Task: estimate the GGA-PBEsol result for a neutral Cu vacancy (next to 1 Au, 1 Cu and 6 Sn) in CoAu2Cu3Sn6 in P3m1 (36-atom cell).
Answer: density of states within about 0.4 eV of the Fermi level 0.453 states/eV per atom

Task: estimate the PBEsol+SOC result for U3Al2Si3 in I4cm, no. 108.
Answer: density of states within about 0.4 eV of the Fermi level 1.802 states/eV per atom and largest orbital moment on one atom, in size 1.347 μB

Q: What does GGA-PBEsol give for a neutral V vacancy in VFe2Pt9 in P4/mmm (48-atom cell)?
A: The density of states within about 0.4 eV of the Fermi level is 1.069 states/eV per atom, the spin polarisation near the Fermi level is -21.41 %, the net spin moment of the cell is 36.66 μB and the largest spin moment on one atom is 3.345 μB.

Q: What does HSE give for Mg2FeGa3 in Cmcm?
A: The density of states within about 0.4 eV of the Fermi level is 0.266 states/eV per atom, the spin polarisation near the Fermi level is -4.39 % and the largest spin moment on one atom is 2.985 μB.

Task: estimate the GGA-PBEsol result for a neutral nickel monovacancy in Ni3Zn4 in P63/m, no. 176 (28 atoms per supercell).
Answer: density of states within about 0.4 eV of the Fermi level 0.550 states/eV per atom

Q: What does HSE12s give for neutral antisite nickel on the gallium sublattice in LaNi3GaB in P-31m, no. 162 (36 atoms per supercell)?
A: The density of states within about 0.4 eV of the Fermi level is 0.445 states/eV per atom.

Task: estimate the r²SCAN+SOC result for a gallium substitutional on gold in Sc2AuAg3 in P4mm, no. 99 (site fraction 1/4).
Answer: density of states within about 0.4 eV of the Fermi level 0.305 states/eV per atom

Task: estimate the DFT-LDA result for a neutral Sb-on-Ni antisite in CaNiSb2 in P4/nmm (32-atom cell).
Answer: density of states within about 0.4 eV of the Fermi level 0.526 states/eV per atom

Q: What does r²SCAN give for Mg12PtIn3 in P4/mmm?
A: The density of states within about 0.4 eV of the Fermi level is 0.391 states/eV per atom.

Task: estimate the GGA-PBEsol result for a carbon substitutional on nitrogen (site 1 of 8) in TiMo3N4 in P3m1, no. 156 (doped with 12.5% carbon).
Answer: density of states within about 0.4 eV of the Fermi level 0.393 states/eV per atom

Q: What does HSE give for Sr2Au3Ga4Bi in C222, no. 21?
A: The density of states within about 0.4 eV of the Fermi level is 0.324 states/eV per atom.

Q: What does OFR2 give for the neutral hydrogen interstitial in Hf9In2Al in P4/mmm, no. 123 (24 atoms per supercell)?
A: The density of states within about 0.4 eV of the Fermi level is 0.786 states/eV per atom.

Q: What does r²SCAN give for a zinc substitutional on magnesium (4-fold site) in Mg2Ge (magnesium germanide) in P31m, no. 157 (site fraction 1/18)?
A: The density of states within about 0.4 eV of the Fermi level is 0.189 states/eV per atom.

Task: estimate the DFT-LDA result for a neutral tungsten monovacancy in TaWS4 in P-6m2, no. 187 (24 atoms per supercell).
Answer: density of states within about 0.4 eV of the Fermi level 0.639 states/eV per atom

Task: estimate the HSE result for Y4CSb2 in Fmmm, no. 69.
Answer: density of states within about 0.4 eV of the Fermi level 0.629 states/eV per atom

Q: What does HISS give for a neutral Co-on-Ni antisite (site 1 of 2) in CoPtNi6 in P-6m2 (24-atom cell) (remark: doubtful: the cells may be in different spin or electronic states, so their differences needn't come from the stated change)?
A: The density of states within about 0.4 eV of the Fermi level is 0.232 states/eV per atom, the spin polarisation near the Fermi level is -18.77 %, the net spin moment of the cell is 24.55 μB and the largest spin moment on one atom is 2.407 μB.